{"formula": "TaV2C2", "sg": "R-3m", "case": "dilute Cr solute", "xc": "DFT (r2SCAN)", "heat of solution of Cr [eV]": 0.68, "heat of solution of Cr at saturation [eV]": 0.68, "change of volume by one atom of Cr [Å³]": -0.1}
{"formula": "α-pentatantalum trisilicide", "sg": "I4/mcm, No. 140", "case": "Cr at infinite dilution", "xc": "DFT (r2SCAN)", "heat of solution of Cr [eV]": -0.23, "heat of solution of Cr at saturation [eV]": -0.01, "change of volume by one atom of Cr [Å³]": -6.4}
{"formula": "Ta5NbC4", "sg": "C2/m", "case": "dilute Cr solute", "xc": "DFT (r2SCAN)", "heat of solution of Cr [eV]": 0.74, "heat of solution of Cr at saturation [eV]": 0.74, "change of volume by one atom of Cr [Å³]": -3.1}
{"formula": "orthorhombic Zr2TiN", "sg": "Immm, No. 71", "case": "Cr at infinite dilution", "xc": "DFT (PBEsol)", "heat of solution of Cr [eV]": 1.12, "heat of solution of Cr at saturation [eV]": 1.22, "change of volume by one atom of Cr [Å³]": -4.6}
{"formula": "orthorhombic Ta5Ru6Rh", "sg": "Immm, No. 71", "case": "Cr at infinite dilution", "xc": "DFT (r2SCAN)", "heat of solution of Cr [eV]": 0.06, "heat of solution of Cr at saturation [eV]": 0.06, "change of volume by one atom of Cr [Å³]": 0.6}
{"formula": "YZrRu2", "sg": "P4/mmm", "case": "dilute Cr solute", "xc": "DFT (r2SCAN)", "heat of solution of Cr [eV]": 0.75, "heat of solution of Cr at saturation [eV]": 0.75, "change of volume by one atom of Cr [Å³]": 4.8}
{"formula": "orthorhombic Ta3W", "sg": "Immm, No. 71", "case": "Cr at infinite dilution", "xc": "DFT (r2SCAN)", "heat of solution of Cr [eV]": 0.47, "heat of solution of Cr at saturation [eV]": 0.47, "change of volume by one atom of Cr [Å³]": -3.8}
{"formula": "FeB-type hafnium monoboride", "case": "Cr at infinite dilution", "xc": "DFT (r2SCAN)", "heat of solution of Cr [eV]": 1.48, "heat of solution of Cr at saturation [eV]": 1.48, "change of volume by one atom of Cr [Å³]": -7.1}
{"formula": "rhombohedral Ti5Al2C3", "sg": "R-3m, No. 166", "case": "Cr at infinite dilution", "xc": "DFT (r2SCAN)", "heat of solution of Cr [eV]": 0.84, "heat of solution of Cr at saturation [eV]": 0.93, "change of volume by one atom of Cr [Å³]": -4.9}
{"formula": "rhombohedral Ga2Ti5N3", "sg": "R-3m, No. 166", "case": "Cr at infinite dilution", "xc": "DFT (r2SCAN)", "heat of solution of Cr [eV]": 0.36, "heat of solution of Cr at saturation [eV]": 0.49, "change of volume by one atom of Cr [Å³]": -2.6}
{"formula": "Hf4TaN4", "sg": "I4/m", "case": "dilute Cr solute", "xc": "DFT (r2SCAN)", "heat of solution of Cr [eV]": 1.06, "heat of solution of Cr at saturation [eV]": 1.06, "change of volume by one atom of Cr [Å³]": -2.7}
{"formula": "orthorhombic Ti2Ge3Si", "sg": "C2221, No. 20", "case": "Cr at infinite dilution", "xc": "DFT (r2SCAN)", "heat of solution of Cr [eV]": 0.42, "heat of solution of Cr at saturation [eV]": 0.76, "change of volume by one atom of Cr [Å³]": -3.2}